First-principles data

Crystal & Symmetry & Method & Result \\
\hline
Ti5CuNi2 & P4_2/mmc, no. 131 & r2SCAN+rVV10 & cell volume per atom 14 Å3/atom \\
MgCdHg2S4 & Pmm2 & DFT (r2SCAN) & direction-averaged hole mass mh (harmonic mean) 0.322 m_e; polycrystalline shear modulus in the Voigt-Reuss-Hill approximation 16.62 GPa; Young's modulus (Voigt–Reuss–Hill average) 45.60 GPa; Poisson's ratio (Voigt–Reuss–Hill average) 0.372; speed of sound (longitudinal, polycrystalline) 3.842 km s⁻¹ \\
MgSb4 & P21/c & PET-MAD-S 1.6 (machine-learned potential) & formation energy -0.1 eV per atom \\
NbNiSi & Imm2, no. 44 & DFT (r2SCAN) & density of states within about 0.2 eV of the Fermi energy 0.462 states/eV per atom; total energy with respect to the Pnma structure 73.86 meV per atom \\